First-principles data

CsTbZnSe3 (space group Cmcm); r2SCAN+rVV10 and r2SCAN; frequency of the most intense IR-active phonon: 128 cm-1; integrated intensity of the strongest infrared absorption band: 351 km/mol; IR intensity summed over all modes: 1000 km/mol; highest polar LO phonon frequency: 245 cm-1
ZrS2 (space group P63mc); r2SCAN+rVV10; hull distance: 0.0 meV per atom; cohesive energy per atom: 5.84 eV atom⁻¹; theoretical density: 3.72 g cm⁻³ [lab value: ZrS2 (P-3m1): cohesive energy 5.98 eV per atom (heats of formation); ZrS2 (hexagonal, P-3m1): density 3.82 g/cm³ (298 K)]